{"formula": "tetragonal YAu2Si2", "sg": "I4/mmm, tetragonal", "case": "at the r2SCAN equilibrium geometry", "xc": "r²SCAN", "⟨vF⟩ [×10⁵ m/s]": 8.81}
{"formula": "orthorhombic La2Ir3Ge5", "sg": "Ibam, orthorhombic", "case": "structure optimized with r2SCAN, axes chosen so that b > a > c", "xc": "r²SCAN", "⟨vF⟩ [×10⁵ m/s]": 3.93}
{"formula": "LaRu2Ge2", "sg": "I4/mmm", "case": "r2SCAN structure", "xc": "r2SCAN + SOC", "⟨vF⟩ [×10⁵ m/s]": 5.67}
{"formula": "orthorhombic Rh2Sb", "sg": "Pnma, orthorhombic", "case": "relaxed using the r2SCAN functional, b the shortest axis and c the longest", "xc": "GGA-PBEsol", "⟨vF⟩ [×10⁵ m/s]": 2.47}
{"formula": "cubic Li2AuSb", "sg": "F-43m, cubic", "case": "at the r2SCAN equilibrium geometry", "xc": "r²SCAN", "remark": "the lattice has imaginary phonons at 295 K in one or more functionals", "⟨vF⟩ [×10⁵ m/s]": 5.75}
{"formula": "hexagonal BaGaGe", "sg": "P6_3/mmc, hexagonal", "case": "at the r2SCAN equilibrium geometry", "xc": "r2SCAN + SOC", "⟨vF⟩ [×10⁵ m/s]": 4.89}
{"formula": "tetragonal CaBe2Ge2", "sg": "P4/nmm, tetragonal", "case": "at the r2SCAN equilibrium geometry", "xc": "r2SCAN + SOC", "⟨vF⟩ [×10⁵ m/s]": 12.4}
{"formula": "orthorhombic TaNiP", "sg": "Pnma, orthorhombic", "case": "relaxed using the r2SCAN functional, b the shortest axis and c the longest", "xc": "r²SCAN", "⟨vF⟩ [×10⁵ m/s]": 4.70}
{"formula": "tetragonal LiLaBi2", "sg": "P4/nmm, tetragonal", "case": "at the r2SCAN equilibrium geometry", "xc": "GGA-PBEsol", "remark": "without dispersion, so weakly bound layers or chains may lie too far apart", "⟨vF⟩ [×10⁵ m/s]": 8.49}
{"formula": "hexagonal SrNi3Ge2", "sg": "P6_3/mmc, hexagonal", "case": "at the r2SCAN equilibrium geometry", "xc": "GGA-PBEsol", "⟨vF⟩ [×10⁵ m/s]": 5.96}
{"formula": "C15 HfMo2", "case": "at the r2SCAN equilibrium geometry", "xc": "r²SCAN", "⟨vF⟩ [×10⁵ m/s]": 6.54}
{"formula": "hexagonal Zr5Sn3B", "sg": "P6_3/mcm, hexagonal", "case": "at the r2SCAN equilibrium geometry", "xc": "HSE06", "⟨vF⟩ [×10⁵ m/s]": 4.06}
{"formula": "hexagonal Zr5Sn3S", "sg": "P6_3/mcm, hexagonal", "case": "at the r2SCAN equilibrium geometry", "xc": "LAK", "⟨vF⟩ [×10⁵ m/s]": 3.91}
{"formula": "BaCuSn2", "sg": "Cmcm", "case": "r2SCAN structure, axes c < a < b", "xc": "HSE06", "⟨vF⟩ [×10⁵ m/s]": 8.03}
{"formula": "cubic CaTl3", "sg": "Pm-3m, cubic", "case": "at the r2SCAN equilibrium geometry", "xc": "HSE06", "⟨vF⟩ [×10⁵ m/s]": 12.3}
{"formula": "LuNi2Si2", "sg": "I4/mmm", "case": "r2SCAN structure", "xc": "r²SCAN", "⟨vF⟩ [×10⁵ m/s]": 5.38}
{"formula": "orthorhombic Ca3Al2Ge2", "sg": "Immm, orthorhombic", "case": "r2SCAN-optimized geometry with lattice parameters a < b < c", "xc": "HSE06", "⟨vF⟩ [×10⁵ m/s]": 6.08}
{"formula": "tetragonal Sc2BC2", "sg": "I4/mmm, tetragonal", "case": "at the r2SCAN equilibrium geometry", "xc": "LAK", "⟨vF⟩ [×10⁵ m/s]": 4.79}
{"formula": "tetragonal Hf2Ag", "sg": "I4/mmm, tetragonal", "case": "at the r2SCAN equilibrium geometry", "xc": "GGA-PBEsol", "⟨vF⟩ [×10⁵ m/s]": 5.21}
{"formula": "hexagonal BaSn3", "sg": "P6_3/mmc, hexagonal", "case": "at the r2SCAN equilibrium geometry", "xc": "r²SCAN", "⟨vF⟩ [×10⁵ m/s]": 10.2}
{"formula": "monoclinic CuNbTe2", "sg": "P2_1/m, monoclinic", "case": "relaxed using the r2SCAN functional, b the shortest axis and c the longest", "xc": "GGA-PBEsol", "⟨vF⟩ [×10⁵ m/s]": 3.35}
{"formula": "hexagonal Zr5Sn3C", "sg": "P6_3/mcm, hexagonal", "case": "at the r2SCAN equilibrium geometry", "xc": "GGA-PBEsol", "⟨vF⟩ [×10⁵ m/s]": 2.86}
{"formula": "cubic Na3Pt4Ge4", "sg": "I-43m, cubic", "case": "at the r2SCAN equilibrium geometry", "xc": "LAK", "⟨vF⟩ [×10⁵ m/s]": 6.79}
{"formula": "rhombohedral NaSn2As2", "sg": "R-3m, rhombohedral", "case": "at the r2SCAN equilibrium geometry", "xc": "HSE06", "remark": "without dispersion, so weakly bound layers or chains may lie too far apart", "⟨vF⟩ [×10⁵ m/s]": 5.70}